{"compound": "tetragonal ordered Mg0.5Hg0.5Te", "space_group": "I-42d", "system": "wavelength: 355, thickness: 2000, diameter: 80, bias: 5, gap: HSE06, bands: hse06", "method": "a photodiode's simulation (drift-diffusion, with HSE06's gap and carriers and r2SCAN's spectrum)", "photodiode bandwidth [GHz]": 7.11, "quantum efficiency at 355 nm [%]": 100, "bandwidth-efficiency product [GHz]": 7.11, "saturation current density [A/cm²]": 519.0}